Computed values

r2SCAN predicts that antiperovskite SnFe$_3$C in Pm$\bar{3}$m has a ħω_p of 2.10 eV, a root-mean-square Fermi velocity of 2.18 ×10⁵ m/s and an interconnect figure of merit ρλ of 26.5 ×10⁻¹⁶ Ω m².

r2SCAN gives Co$_2$Ni intermetallic in Immm a ħω_p of 7.10 eV, a root-mean-square Fermi velocity of 4.37 ×10⁵ m/s, an interconnect figure of merit ρλ of 6.02 ×10⁻¹⁶ Ω m², a lowest plasma frequency ω$_p$ of 6.71 eV, a maximum plasma frequency of 7.50 eV and a ρ$_{0λ}$ along the best axis of 5.30 ×10⁻¹⁶ Ω m².

r2SCAN predicts that Y$_2$Sc$_2$BiP (yttrium scandium bismuth phosphide) in I4mm has a ħω_p of 2.19 eV, a root-mean-square Fermi velocity of 2.83 ×10⁵ m/s, an interconnect figure of merit ρλ of 30.1 ×10⁻¹⁶ Ω m², a lowest plasma frequency ω$_p$ of 0.46 eV, a maximum plasma frequency of 2.66 eV and a ρ$_{0λ}$ along the best axis of 20.4 ×10⁻¹⁶ Ω m².

r2SCAN predicts that ordered Ta$_{0.8}$Nb$_{0.2}$Mn in P4/mmm has a ħω_p of 4.39 eV, a root-mean-square Fermi velocity of 6.70 ×10⁵ m/s, an interconnect figure of merit ρλ of 17.5 ×10⁻¹⁶ Ω m², a lowest plasma frequency ω$_p$ of 4.12 eV, a maximum plasma frequency of 4.52 eV and a ρ$_{0λ}$ along the best axis of 16.6 ×10⁻¹⁶ Ω m².

r2SCAN gives SnTi$_4$N$_2$Se in P$\bar{6}$m2 a ħω_p of 4.25 eV, a root-mean-square Fermi velocity of 4.37 ×10⁵ m/s, an interconnect figure of merit ρλ of 13.4 ×10⁻¹⁶ Ω m², a lowest plasma frequency ω$_p$ of 2.74 eV, a maximum plasma frequency of 4.83 eV and a ρ$_{0λ}$ along the best axis of 10.3 ×10⁻¹⁶ Ω m².

r2SCAN gives Mg$_4$Rh$_2$GaSi (magnesium rhodium gallium silicide) in P$\bar{6}$m2 a ħω_p of 5.29 eV, a root-mean-square Fermi velocity of 6.66 ×10⁵ m/s, an interconnect figure of merit ρλ of 13.3 ×10⁻¹⁶ Ω m², a lowest plasma frequency ω$_p$ of 2.22 eV, a maximum plasma frequency of 6.28 eV and a ρ$_{0λ}$ along the best axis of 9.92 ×10⁻¹⁶ Ω m².

r2SCAN gives MoFeB (molybdenum iron boride) in Pnma a ħω_p of 2.41 eV, a root-mean-square Fermi velocity of 2.16 ×10⁵ m/s, an interconnect figure of merit ρλ of 19.7 ×10⁻¹⁶ Ω m², a lowest plasma frequency ω$_p$ of 2.27 eV, a maximum plasma frequency of 2.67 eV and a ρ$_{0λ}$ along the best axis of 16.2 ×10⁻¹⁶ Ω m².

r2SCAN predicts that ordered Ba$_{0.5}$Sr$_{0.5}$CuAs in P$\bar{3}$m1 has a ħω_p of 0.71 eV, a root-mean-square Fermi velocity of 2.77 ×10⁵ m/s, an interconnect figure of merit ρλ of 313 ×10⁻¹⁶ Ω m², a lowest plasma frequency ω$_p$ of 0.35 eV, a maximum plasma frequency of 0.83 eV and a ρ$_{0λ}$ along the best axis of 238 ×10⁻¹⁶ Ω m².